Calculations on a neutral Pd vacancy (V(Pd)) in tetragonal ScPtPd₂ in P4/mmm (32-atom supercell, referenced to the pure elements) with HSE (remark: doubtful: it includes the strain energy of another functional's geometry) yield an E_form of 1.94 eV.